MgVSiO5 in Cc, neutral Si-on-V antisite, 32-atom cell, from the pure elements / HSE06 hybrid DFT (remark: doubtful: it includes the strain energy of another functional's geometry) / ΔEf: 0.2 eV
Nb4GaC2P in P-6m2, hexagonal, neutral native niobium interstitial, supercell size: 32 atoms, reference: pure elements / r2SCAN meta-GGA / ΔEf: 1.5 eV
Ta2W2S7Te in P1, triclinic, neutral vacant sulfur site (site 6 of 7), supercell size: 24 atoms, reference: pure elements / rVV10 (remark: doubtful: it relaxed to a cell whose proportions differ from the given one's by over 8%) / ΔEf: 3.0 eV
La2RhNiB2N2 in P-4m2, tetragonal, neutral vacant nitrogen site, supercell size: 32 atoms, reference: pure elements / DFT (PBEsol) / ΔEf: 3.2 eV
YRh3P in I4mm, neutral Rh vacancy (12-fold site), 25-atom cell, from the pure elements / r²SCAN+rVV10+SOC (remark: doubtful: it includes the strain energy of another functional's geometry) / ΔEf: 2.0 eV
Ga3AlSe2S2 in P3m1, trigonal, neutral antisite gallium on the selenium sublattice (site 1 of 2), supercell size: 32 atoms, reference: pure elements / SevenNet-l3i5 (machine-learned potential) (remark: doubtful: it includes the strain energy of another functional's geometry) / ΔEf: 2.4 eV
ordered Cd0.8Zn0.2Te in I-4, tetragonal, neutral native zinc interstitial, supercell size: 30 atoms, reference: pure elements / r2SCAN meta-GGA / ΔEf: 1.9 eV
MnWN2 in P6_3/mmc, hexagonal, neutral vacant tungsten site, supercell size: 32 atoms, reference: pure elements / rVV10 (remark: doubtful: it includes the strain energy of another functional's geometry) / ΔEf: 0.4 eV
LaRhPdSi2 in I-4m2, tetragonal, neutral native silicon interstitial, supercell size: 25 atoms, reference: pure elements / HSE06 hybrid DFT (remark: doubtful: it includes the strain energy of another functional's geometry) / ΔEf: 2.0 eV
NbWMo2C2 in P2_1, monoclinic, neutral hydrogen in an interstitial position, supercell size: 24 atoms, reference: pure elements / MACE-MPA-0 (machine-learned potential) / ΔEf: -0.2 eV
In6ReO12 in R-3, rhombohedral, neutral copper in an interstitial position, supercell size: 38 atoms, reference: pure elements / r2SCAN meta-GGA / ΔEf: 2.5 eV
Sc3InAl3N7 in Cm, monoclinic, neutral oxygen in an interstitial position, supercell size: 42 atoms, reference: pure elements / OFR2 (remark: doubtful: it includes the strain energy of another functional's geometry) / ΔEf: 0.0 eV